Sc2MnIr2Sn (P-3m1) | AM05 | density of electronic states g(E) within roughly 0.2 eV on either side of the Fermi level 0.641 states/eV per atom | spin polarization near E_F -19.49 % | largest atomic spin magnetic moment 3.577 Bohr magnetons
Hf3TiRh4P4 (No. 215), with the lattice vectors of Hf3TiRh4As4 | GGA-PBEsol (remark: without LO-TO splitting) | highest optical phonon frequency at Γ 282 1/cm
TiAl2Si (No. 63) | GGA-PBEsol (remark: without LO-TO splitting) | highest optical phonon frequency at Γ 428 1/cm
Be2Si2PSb3 (C2), on the lattice of Be2Si2PAs3 | HSE | mean nearest-neighbour (NN) spacing 2.149 Å | avg. NN distance at the Sb site (4 neighbors) 2.353 Å
CsLiTeBrCl5 (No. 1) | G0W0+BSE | binding energy E_b of the lowest-energy direct exciton 1.421 eV | first bright exciton energy E_X 3.944 eV | refractive index at 589 nm including excitonic effects 1.899
Tl3In2Cl2Br3 (No. 8) | CHGNet 0.3.0 (machine-learned potential) | average volume per atom 36.3 Å³ per atom
In3Al4Sb7 (No. 160) | SOGGA11 | hole conductivity effective mass (directional harmonic mean) 0.133 m0
Sn2GeSi (C2), +2.4% uniaxial strain along [100] | LAK | average volume per atom 29.6 Å³ per atom